First-principles data

1. monoclinic zirconium(IV) oxide, carbon–yttrium complex (C<sub>O</sub>–Y<sub>Zr</sub>), charge 0, spin 1/2, on the O site with 3 Zr at a mean 2.09 Å, about C1 symmetry, nucleus: Zr with 7 O at 2.04 to 2.28 Å, 3.17 Å from the atom with the most spin: PBEsol on HSE06 geometries (remark: the isotropic part is numerically unsure by about 3 MHz; the isotropic part lacks core polarization) a<sub>iso</sub>(⁹¹Zr) -18.2 MHz